First-principles data

HSE06 predicts that Mg3Pd4Ga2 (space group P-3m1) (-1.2% biaxial strain in the (0001) plane) has an average DOS within approximately ±0.2 eV of the Fermi level of 0.296 states/eV per atom and a ⟨σ∥⟩ (tension positive) of -2.991 GPa.

HISS gives Sc3GaO (space group C2/c) an average DOS within approximately ±0.2 eV of the Fermi level of 0.295 states/eV per atom and an energy relative to the Pm-3m phase of 6.18 meV atom⁻¹.

HSE06 gives V2Si (space group I4/mmm) an average DOS within approximately ±0.2 eV of the Fermi level of 0.313 states/eV per atom and an average electron speed at the Fermi level of 5.389 10⁵ m/s.

PBEsol predicts that Zn4HgSeTe4 (space group I4mm) has an average DOS within approximately ±0.2 eV of the Fermi level of 0.269 states/eV per atom.

AM05 gives Sc3VO6 (space group R3) an average DOS within approximately ±0.2 eV of the Fermi level of 0.597 states/eV per atom, a near-EF spin polarization of 100 % and a largest local spin magnetic moment μ_spin of 1.424 μB.

PBEsol gives YMnPdGe2 (space group I-4m2) an average DOS within approximately ±0.2 eV of the Fermi level of 0.624 states/eV per atom, a near-EF spin polarization of -17.93 % and a largest local spin magnetic moment μ_spin of 3.179 μB.

PBEsol predicts that ScRh4In3 (space group Pmmm) (-1.5% uniaxial strain along [010]) has an average DOS within approximately ±0.2 eV of the Fermi level of 0.269 states/eV per atom, an E_strained − E_unstrained of 1.750 meV atom⁻¹ and a uniaxial normal stress (compression negative) of -2.126 GPa.

WC gives Cr2B (dichromium boride) (space group I4/mcm) (+2% biaxial strain in the (001) plane) an average DOS within approximately ±0.2 eV of the Fermi level of 0.955 states/eV per atom.

MS2 predicts that Pt6GaSn (space group Fm-3m) has an average DOS within approximately ±0.2 eV of the Fermi level of 0.491 states/eV per atom.

OFR2 gives Ti2PtPdGa2 (space group P-6m2) an average DOS within approximately ±0.2 eV of the Fermi level of 0.604 states/eV per atom.

r²SCAN predicts that D019 Fe3Ga (space group P63/mmc) (spins parallel) has an average DOS within approximately ±0.2 eV of the Fermi level of 0.558 states/eV per atom, a near-EF spin polarization of -31.12 % and a largest local spin magnetic moment μ_spin of 2.610 μB. Measurements on Fe3Ga (Fm-3m) find an ordered moment of 2.18 μB (for Fe, 298 K, site D).

SOGGA11 predicts that Pd3Si4 (space group C2/m) has an average DOS within approximately ±0.2 eV of the Fermi level of 0.342 states/eV per atom.

r2SCAN+rVV10 predicts that Ru2B3 (space group P63/mmc) has an average DOS within approximately ±0.2 eV of the Fermi level of 0.189 states/eV per atom.

HISS predicts that ScRu2BP (space group Cmcm) (on the lattice of YRu2BP) has an average DOS within approximately ±0.2 eV of the Fermi level of 0.346 states/eV per atom.

r²SCAN gives LuNi3Si2 (space group P6/mmm) (+1% biaxial strain in the (0001) plane) an average DOS within approximately ±0.2 eV of the Fermi level of 0.588 states/eV per atom, an E_strained − E_unstrained of 2.330 meV atom⁻¹ and a ⟨σ∥⟩ (tension positive) of 2.892 GPa.

TPSS predicts that Ti2InN (space group P63/mmc) (-1.5% biaxial strain in the (0001) plane) has an average DOS within approximately ±0.2 eV of the Fermi level of 0.466 states/eV per atom.